Simulation summary

- horváthite-(Y) (NaYCO₃F₂): r²SCAN + SOC r2SCAN gap with the coupling 6.00 eV
- GaAu₄Sc₅ (space group P4/mmm): r2SCAN bulk modulus 109 GPa
- Zr₆As₂O (space group C2/m): r2SCAN field gradient Vzz (As) 5.22 ×10²¹ V/m², field gradient's asymmetry (As) 0.67, quadrupole coupling size (As) 39.3 MHz, highest NQR line (As) 21.0 MHz, field gradient Vzz (O) 2.07 ×10²¹ V/m², field gradient's asymmetry (O) 0.45
- Fe₄TiZr₂As₄ (space group Pm): r2SCAN formation energy -0.62 eV/atom
- Lu₅Gd₃O₁₂ (space group P1): r2SCAN mean Bader charge (Gd) 2.11 e, mean Bader charge (Lu) 2.19 e, mean Bader charge (O) -1.44 e
- Pd₄Ca₂GeSi₃ (space group P4̄m2): r2SCAN mean Bader charge (Ca) 1.43 e, mean Bader charge (Pd) -0.95 e, mean Bader charge (Ge) 0.07 e, mean Bader charge (Si) 0.28 e
- ZrHf₂N (space group Pnna): r2SCAN colour CIELAB (L*) 76, colour CIELAB (a*) 1, colour CIELAB (b*) 1, colour CIELAB (C*) 2
- Mg14CrCu (space group Amm2): r2SCAN formation energy 0.06 eV/atom